Simulation summary

Q: What does DFT-r2SCAN give for the MgHg2CdTe4 (110) surface (space group I-4)?
A: The γ_surf is 0.2 J/m^2.

Q: What does DFT-r2SCAN give for the (123) surface of MgZr5Ru6 (space group Immm)?
A: The γ_surf is 2.3 J/m^2.

Task: estimate the DFT-r2SCAN result for the NbN (11-21) surface (space group P-62m).
Answer: γ_surf 2.7 J/m^2

Q: What does DFT-r2SCAN give for the PrGeO (0001) surface (space group R-3m)?
A: The γ_surf is 0.9 J/m^2.